Simulation summary

formula, space group, system, functional, remark, result
"O-deficient, C-doped monoclinic HfO2 (P21/c), 3.12% of anion sites holding C and 3.12% of O sites empty for charge neutrality", -, "no external stress, supercell composition Hf32C2O60", LDA, not checked against measurements, ε_∞ (mean) 5.21
amorphous In-Ga-O with In:Ga = 1:2, -, "O atom (bonded to 1 In and 3 Ga; 2.69 Å from the defect) at interstitial H (charge -1; as a hydroxyl; nearest metals Ga at 2.5 Å, Ga at 2.5 Å, Ga at 2.5 Å, Ga at 2.6 Å and In at 2.8 Å)", HSE06 on r²SCAN geometries, "such values missed their lab check; a learned potential made the glass; metals trap two of the electrons, and in HSE06 such forms are almost never as stable as charge +1; includes a lasting rearrangement of the glass", ¹⁷O quadrupolar coupling constant C_Q 2.15 MHz
HfSiO4, I41/amd, "F on O's site next to Si on Hf's site, charge +1, atom: O with 2 Si at 1.67 to 1.70 Å and 1 Hf at 2.20 Å, 1.7 Å from the defect", r²SCAN, -, net Bader charge on O in the ground state -1.59 e; Bader charge difference Δq of O (defective minus pristine crystal) -0.11 e
SiI3OC(CH3)(CHC(CH3)(O))(ads) → SiI2OC(CH3)(CHC(CH3)(O))(ads) + I(ads) on CoSi2(110) (Co/Si-terminated), -, -, optB88-vdW//rev-vdW-DF2, "the same calculation in rev-vdW-DF2 missed its lab check; a lower, chelated state may have been missed; the saddle has no imaginary mode on a rigid slab", "forward barrier E_a,fwd, referenced to the adsorbed reactant 0.20 eV"